DFT results

titanium palladium silicide (TiPd3Si3) (space group Cmcm)
functional: r2SCAN
total magnetic moment per atom: 0.0 μB/atom

CaLa2Fe3Ru3Ge6 (space group I-4m2), double counting: fixed, bands: r2scan, kelvin: 600
functional: r2SCAN+DMFT at 600 K with a fixed double counting, paramagnetic
gap in the paramagnetic DMFT spectral function: 0.0 eV

In2Ge2S3 (space group P-3m1)
functional: r2SCAN+rVV10
calculated density: 4.67 g/cm^3
ΔE vs. competing phases: 56 meV per atom
cohesive energy per atom: 3.73 eV per atom

MnTeO4 (space group I41md)
functional: r2SCAN+U
incompressibility: 171 GPa

Mn2Co4SiP (space group P4/mmm)
functional: r2SCAN
maximum local magnetic moment: 3.23 μB
magnetization: 1.47 T
absolute DOS spin polarization at EF: 100 %
energy of the lowest non-ferromagnetic order relative to the ferromagnetic state: 216 meV per magnetic atom

AlOI (space group Pca21)
functional: r2SCAN+rVV10
atomic volume: 23 Å3/atom

La2GeTe4 (space group P4/mmm)
functional: r2SCAN+rVV10
calculated bandgap energy: 0.0 eV

copper selenide (CuSe) (space group P-3m1)
functional: r2SCAN+rVV10
total magnetic moment per atom: 0.0 μB/atom